1. wurtzite GaN (P63mc), Au on Ga's site, charge +1, spin 3/2, about C3v symmetry: PBEsol on HSE06 geometries N↑ − N↓ summed over all Au atoms 0.77 electrons, N↑ − N↓ summed over all Ga atoms 0.09 electrons, N↑ − N↓ summed over all N atoms 2.14 electrons
2. c-indium(III) oxide, Au$_{\mathrm{In}}$, charge +1, spin 1/2, on the In site with 6 O at a mean 2.18 Å, about Ci symmetry: HSE06 (remark: this charge is never the stable one) N↑ − N↓ summed over all Au atoms 0.38 electrons, N↑ − N↓ summed over all In atoms 0.00 electrons, N↑ − N↓ summed over all O atoms 0.62 electrons